First-principles data

formula; system; method; remark; net Mo deposition per ALD cycle at 200 °C [atoms/nm²]
thermal ALD of Mo on Mo(110) from Mo(C6H6)(CO)3, then H2; doses: 10 Pa for 2 s then 100 Pa for 10 s, with 5 s purges; a mean-field microkinetic model on optB88-vdW//rev-vdW-DF2 (worse than guessing on published processes); "this model missed its lab check; the model has no sink for the precursor's carbon, so any that stays limits growth; self-limited growth, with solid MoC favoured; not yet steady"; 0.16